First-principles data

S_Co at the Σ3 (112)[1$\bar{1}$0] STGB in fluorite-structured CoSi$_{2}$ (one solute per 1.04 nm² of boundary area) was studied in GGA-PBEsol (remark: not checked against measurements), where its segregation energy from a substitutional site in bulk CoSi2 (negative if bound) (most stable site) equals -0.61 eV.